Q: What does ωB97M-V//ωB97X-D3(BJ) give for the gas-phase ligand exchange Ru(C2H5)Cp(CO)2 + SiH2Cl2 → RuHCp(CO)2 + SiHCl2CH2CH3 (remark: not checked against measurements; part of the path wasn't followed, so the barrier may be higher)?
A: The 298 K activation enthalpy for the singlet channel measured from the separated-reactant asymptote is 169.0 kJ/mol.

Q: What does ωB97M-V//ωB97X-D3(BJ) give for the gas-phase proton-transfer reaction SiBr4 + N2H4 → SiBr3NHNH2 + HBr (remark: this method missed its lab check on activation energies)?
A: The 298 K activation enthalpy for the singlet channel measured from the separated-reactant asymptote is 33.1 kJ/mol.

Q: What does PBE0-D3(BJ) give for the gas-phase reaction SiH2Br2 + HF → SiH2FBr + HBr (remark: not checked against measurements; the barrier from the reactants' complex may be much higher)?
A: The one-step enthalpic barrier at 298 K, measured from the isolated reactants is 92.9 kJ/mol and the entropy change from separated reactants to the transition state of one step (298 K, 1 bar) is -135 J/(mol K).

Q: What does ωB97M-V//PBE0-D3(BJ) give for the gas-phase reaction BMe2(NMe2) → BHMe2 + MeN=CH2 (remark: not checked against measurements)?
A: The single-step barrier height in enthalpy at 298 K is 246.6 kJ/mol, the ΔG‡ (298 K, 1 bar), one step is 249 kJ/mol, the ΔG‡ (500 K, 1 bar), one step is 249 kJ/mol and the ΔG‡ (700 K, 1 bar), one step is 249 kJ/mol.

Task: estimate the ωB97M-V//PBE0-D3(BJ) result for the gas-phase reaction ZrBr4 + NH3 → ZrBr3(NH2) + HBr (remark: not checked against measurements; the barrier from the reactants' complex may be much higher).
Answer: one-step enthalpic barrier at 298 K, measured from the isolated reactants 75.5 kJ/mol, Δ‡G (one step, 298 K, 1 bar, from separated reactants) 114 kJ/mol, Δ‡G (one step, 500 K, 1 bar, from separated reactants) 141 kJ/mol and Δ‡G (one step, 700 K, 1 bar, from separated reactants) 167 kJ/mol

Q: What does ωB97M-V//ωB97X-D3(BJ) give for the gas-phase silylation reaction SiHCl3 + SiH4 → SiH3SiHCl2 + HCl (remark: not checked against measurements)?
A: The 298 K activation enthalpy for the singlet channel measured from the separated-reactant asymptote is 255.6 kJ/mol.

Q: What does r²SCAN+rVV10//PBE0-D3(BJ) give for the gas-phase reaction Al(CH3CH(CH2)CH3)2(acac) → Al(CH3CH(CH2)CH3)(acac)(CH3) + CH3CHCH2 (acac: acetylacetonate) (remark: the same calculation in ωB97M-V missed its lab check on main-group barriers)?
A: The activation enthalpy of an individual reaction step at 298 K is 221.9 kJ/mol.

Q: What does PW6B95-D3(BJ)//ωB97X-D3(BJ) give for the ligand redistribution WOCl4(g) + SiH2Cl2(g) → WH(O)Cl3(g) + SiHCl3(g) (remark: not checked against measurements)?
A: The 298 K activation enthalpy for the singlet channel measured from the separated-reactant asymptote is 63.4 kJ/mol.

Task: estimate the ωB97M(2)//PBE0-D3(BJ) result for the gas-phase reaction SiMe2Cl2 + HF → SiMe2FCl + HCl (remark: not checked against measurements; the barrier from the reactants' complex may be much higher).
Answer: one-step enthalpic barrier at 298 K, measured from the isolated reactants 113.1 kJ/mol

Task: estimate the PBE0-D3(BJ) result for the gas-phase reaction Si(iPr)Cl3 → SiHCl3 + propene (remark: not checked against measurements).
Answer: single-step barrier height in enthalpy at 298 K 331.8 kJ/mol and molar entropy of activation for one step at 298 K and 1 bar -3 J/(mol K)

Q: What does ωB97M(2)//PBE0-D3(BJ) give for the gas-phase reaction Ti(iPr)Cl3 → TiHCl3 + propene (remark: not checked against measurements; the saddle lies below the separated products)?
A: The single-step barrier height in enthalpy at 298 K is 135.6 kJ/mol.

Task: estimate the r²SCAN-D4//PBE0-D3(BJ) result for the gas-phase reaction GaI3 + H2S → GaI2(SH) + HI (remark: not checked against measurements; the saddle lies below the separated products; the barrier from the reactants' complex may be much higher).
Answer: one-step enthalpic barrier at 298 K, measured from the isolated reactants 19.8 kJ/mol

Q: What does ωB97M-V give for the gas-phase reaction Mo(NtBu)2(NMe2)2 + SiH4 → Mo(NtBu)2H(NMe2) + SiH3(NMe2) (remark: not checked against measurements; a lower saddle may have been missed)?
A: The one-step enthalpic barrier at 298 K, measured from the isolated reactants is 41.7 kJ/mol, the Δ‡G (one step, 298 K, 1 bar, from separated reactants) is 96 kJ/mol, the Δ‡G (one step, 500 K, 1 bar, from separated reactants) is 132 kJ/mol, the Δ‡G (one step, 700 K, 1 bar, from separated reactants) is 168 kJ/mol and the entropy change from separated reactants to the transition state of one step (298 K, 1 bar) is -182 J/(mol K).

Task: estimate the r²SCAN-D4//ωB97X-D3(BJ) result for the formation of Rh(C2H5)ClI(CO)2 from RhCl(CO)2 and CH3CH2I by gas-phase oxidative addition (remark: the same calculation in ωB97M-V missed its lab check on activation energies; backside and radical paths weren't searched).
Answer: 298 K activation enthalpy for the singlet channel measured from the separated-reactant asymptote -11.4 kJ/mol

Q: What does ωB97M(2)//PBE0-D3(BJ) give for the gas-phase reaction MoCp(allyl)(CO)2 + NH3 → MoCp(NH2)(CO)2 + propene (remark: not checked against measurements; the barrier from the reactants' complex may be much higher)?
A: The one-step enthalpic barrier at 298 K, measured from the isolated reactants is 129.9 kJ/mol.

Task: estimate the ωB97M-V//PBE0-D3(BJ) result for the gas-phase reaction V(tBu)4 → VH(tBu)3 + Me2C=CH2 (remark: not checked against measurements).
Answer: single-step barrier height in enthalpy at 298 K 133.1 kJ/mol, ΔG‡ (298 K, 1 bar), one step 137 kJ/mol, ΔG‡ (500 K, 1 bar), one step 141 kJ/mol and ΔG‡ (700 K, 1 bar), one step 146 kJ/mol